Simulation summary

bare Cu(111) versus amorphous Si2N2O with 1.7 NH2, 3.4 OH and 3.4 NH per nm², initial uptake of tetrakis(tert-butoxo)hafnium with no inhibitor, precursor at 10 Pa by transition-state theory on rev-vdW-DF2//r2SCAN+rVV10 (no better than guessing on published processes) (remark: this method missed its lab check on sticking probabilities; first steps on ideal surfaces, not a film's selectivity; one patch of a glass that a learned potential made; the limits are for a further step that takes 1 s or no time; the slab has a lower form; this approach missed its lab check on selectivity) -> lower bound on the base-10 logarithm of the uptake rate on Cu(111) relative to Si2N2O at 250 °C -4.6, lower bound on the base-10 logarithm of the uptake rate on Cu(111) relative to Si2N2O at 350 °C -5.4, upper bound of log_10(r_Cu(111)/r_Si2N2O), r = uptake rate, at 250 °C -1.7, upper bound of log_10(r_Cu(111)/r_Si2N2O), r = uptake rate, at 350 °C -1.1